Sn2ZrS3Se3, nanosheet, at the lattice parameters of TiSn2S3Se3
functional: HSEsol
remark: doubtful
IP: 6.59 eV

GeSe, sheet
functional: rev-vdW-DF2
IP: 4.77 eV

BiSbSeTe2, nanosheet
functional: HSE06@PBE
remark: doubtful
IP: 5.42 eV

In2Cd2O5, nanosheet
functional: GGA-PBE
IP: 7.70 eV

SnZrS4, nanosheet, at the lattice parameters of ZrSnSe4
functional: HSE06 hybrid DFT
IP: 7.30 eV

GeS, sheet, -1.2% uniaxial strain in its plane, at right angles to a shortest lattice vector
functional: HSEsol
IP: 4.96 eV

NbHgSeS2, nanosheet
functional: HSE06@PBE
IP: 6.48 eV

HfNI, nanosheet
functional: HSE06@PBE
IP: 5.56 eV

Ti2S3Se, sheet
functional: revTPSS
IP: 6.27 eV

Sn2Ge2SeTe3, sheet, -0.8% biaxial strain in its plane
functional: HSE03
remark: doubtful: the step to a band edge, which was taken from another method's bands, may not hold here
IP: 3.92 eV

SnSiS2Se2, sheet, +1.2% biaxial strain in its plane
functional: PBEsol+SOC
remark: doubtful
IP: 5.80 eV

GeSb2Te4, nanosheet
functional: r2SCAN meta-GGA
remark: doubtful
IP: 4.71 eV